First-principles data

* Ta4InSnC2 (P-6m2, hexagonal): r2SCAN volume per atom 16 Å3/atom
* Y3Ag (Immm, orthorhombic): r2SCAN ratio of absorption cross-section to particle volume for a small sphere suspended in water at wavelengths of 400 to 700 nm 23 μm²/μm³, ratio of absorption cross-section to particle volume for a small sphere suspended in water at wavelengths of 700 to 1350 nm 8.0 μm²/μm³
* Ba5Al5Sb (P-6m2), 121Sb Mössbauer spectrum: r2SCAN isomeric shift of Sb referred to InSb 0.83 mm/s, nuclear quadrupole coupling constant of antimony 0.64 mm/s, V_zz at the Sb nucleus -1.47 ×10²¹ V/m², Sb quadrupolar asymmetry parameter η_Q 0.00
* RbNa2AgF8 (P-1, triclinic): r²SCAN shifted to the HSE06 gap principal refractive index at 589 nm approximately along b* 1.68, refractive index (589 nm, 14° from c) 1.74, refractive index at 589 nm for light polarized at 20° to a 1.84